Simulation summary

N_O (site 4 of 5) in MgZn4O5 [R3m] (6.67% N-doped) was studied in MS2 (remark: doubtful), where its net spin magnetic moment per cell equals 1 μ_B and its maximum local spin moment equals 0.457 μ_B.
Within LDA, a neutral Sb interstitial in SbTeI [C2/m] (36-atom cell) is found to have a calculated max. energy gap near EF of 0.341 eV and a calculated E_LUMO − E_HOMO of 0.000 eV. Experimentally, undoped SbTeI (phase not stated) has an optical gap of 1.28 eV (in the basal plane, E perpendicular to c).
Y2Ga2Se [R-3m] was studied in LDA, where its density of states within about 0.2 eV of the Fermi energy equals 0.239 states/eV per atom.
A sheet of Re2SSeTe2 [P-1] (2 layers) was studied in r2SCAN, where its electron effective mass m* equals 1.53 m0.
Ta5W2 [R-3m] was studied in r2SCAN, where its a-axis length equals 4.631 Å, its c-axis length equals 19.60 Å, its ρ equals 17.41 g/cc, its average nearest-neighbor distance equals 2.744 Å and its minimum interatomic distance equals 2.714 Å.
the LiBaP (11-20) surface [P-6m2] (13.1 Å slab) was studied in HSE06, where its E_vac − E_VBM equals 3.0 eV.
Sb substituting for Si in Zr5Si3N [P63/mcm] (1 in 12) was studied in rVV10, where its density of states within about 0.4 eV of the Fermi energy equals 0.435 states/eV per atom.
O_B in YFeCo3B [P6/mmm] (1 out of 6) was studied in HSEsol, where its density of states within about 0.4 eV of the Fermi energy equals 0.239 states/eV per atom, its spin polarization around the Fermi energy equals 10.50 %, its net spin magnetic moment per cell equals 38.97 μ_B and its maximum local spin moment equals 3.167 μ_B.
Within PBEsol, Ti3MoFe2 [P4/mmm] is found to have a density of states within about 0.4 eV of the Fermi energy of 0.719 states/eV per atom.
V_Li (q = 0) in LiSc2NbN4 [Fmm2] (32 atoms per supercell) was studied in r2SCAN+D3(BJ)-ATM (remark: doubtful: the moment doesn't fit the electron count, so bands are partly filled on this k-mesh), where its net spin magnetic moment per cell equals 0.625 μ_B and its maximum local spin moment equals 0.261 μ_B.
A neutral Cu-on-Al antisite in Pt3AgCu2Al2 [Pmmm] (32-atom cell) was studied in PBEsol, where its density of states within about 0.4 eV of the Fermi energy equals 0.241 states/eV per atom.
Cs2ZnSi [Cmcm] was studied in DD-RSH-CAM, where its calculated max. energy gap near EF equals 1.258 eV and its calculated E_LUMO − E_HOMO equals 1.258 eV.
Ca2Cu3Ge [P6_3/mmc] was studied in PBEsol, where its formation energy equals -0.3 eV atom⁻¹.
V_Pt (q = 0) (site 3 of 5) in MnPt14Pd [P4/mmm] (supercell size: 32 atoms, reference: pure elements) was studied in BEEF-vdW (remark: doubtful: it includes the strain energy of another functional's geometry), where its ΔEf equals 0.8 eV.
the GaAlNAs (110) surface [P222_1] (7.1 Å slab) was studied in r2SCAN, where its average nearest-neighbor distance equals 2.010 Å, its slab thickness between the outermost nuclei equals 6.367 Å and its minimum interatomic distance equals 1.826 Å.
HfTiPd2Ge4 [P4mm] was studied in vdW-DF, where its density of states within about 0.4 eV of the Fermi energy equals 0.578 states/eV per atom.
A (11-20) slab of AgZnGa (thickness of about 9 Å, with substitution of the outermost Ag by Au) was studied in LDA (remark: doubtful), where its density of states within about 0.2 eV of the Fermi energy equals 0.286 states/eV per atom.
Within r2SCAN, CoNi4Si10 [I4/m] is found to have a density of states within about 0.4 eV of the Fermi energy of 0.195 states/eV per atom.
The (110) surface of NH4At [P-43m] (12.3 Å film) was studied in HISS, where its calculated E_gap equals 3.6 eV.
Within r2SCAN+rVV10+SOC, a neutral Cu vacancy in CaLaCuSSe2 [Cmcm] (36-atom cell, from the pure elements) (remark: doubtful: it includes the strain energy of another functional's geometry) is found to have a ΔEf of 1.1 eV.
CaSn2Ge2O9 [C2] was studied in rigid-ion Morse (force field) (remark: doubtful: it relaxed to a cell whose proportions differ from the given one's by over 8%), where its max. Γ phonon freq. (computed cell) equals 937.7 cm⁻¹ and its alloy formation enthalpy from the C2 parent compounds CaGe4O9 and CaSn4O9 equals 51.27 meV/atom.
MoIrSi [Pnma] was studied in LDA, where its density of states within about 0.4 eV of the Fermi energy equals 0.708 states/eV per atom.
the BaCuZn2 (11-20) surface [R3m] (4.3 Å slab) was studied in r2SCAN, where its E_surf equals 0.8 J/m^2.
Rh_Ir in Ba2IrO6 [P6_3mc] (1 out of 4) was studied in r2SCAN, where its density of states within about 0.4 eV of the Fermi energy equals 0.514 states/eV per atom, its spin polarization around the Fermi energy equals -45.43 %, its net spin magnetic moment per cell equals 2.042 μ_B and its maximum local spin moment equals 1.271 μ_B.
MgAsSe3 [R-3] was studied in HSE06+D3, where its optical transition energy (median) equals 5.904 eV.
the Ti2Nb2CN3 (010) surface [C2/m] (7.6 Å slab) was studied in PBEsol, where its calculated E_gap equals 0.0 eV.
Within r2SCAN+SOC, Ag5PdAl9 [R3] (remark: doubtful: it includes the strain energy of another functional's geometry) is found to have an alloy formation enthalpy from the P-3m1 parent compounds Ag2Al3 and Pd2Al3 of -13.07 meV/atom.
Sr2Pd3AlSi4 [P-4m2] was studied in HSE06, where its density of states within about 0.4 eV of the Fermi energy equals 0.306 states/eV per atom.
Within PBEsol, Ni_Rh in Rh2Pd [I4/mmm] (1 out of 18) is found to have a density of states within about 0.4 eV of the Fermi energy of 1.595 states/eV per atom, a spin polarization around the Fermi energy of -0.01 %, a net spin magnetic moment per cell of 3.504 μ_B and a maximum local spin moment of 0.697 μ_B.
the MgCdSe2 (010) surface [Cm] (8.5 Å slab) was studied in HISS+SOC, where its calculated direct gap Eg,dir equals 3.240 eV.
Al_Si in Ta2MoSi2 [P4/mbm] (1 out of 12) was studied in r2SCAN-L, where its density of states within about 0.4 eV of the Fermi energy equals 0.576 states/eV per atom.
A two-dimensional crystal of InGaSeTe [P3m1] (layer count 2) was studied in r2SCAN+D3(BJ)-ATM, where its cleaving energy equals 0.2 J/m^2.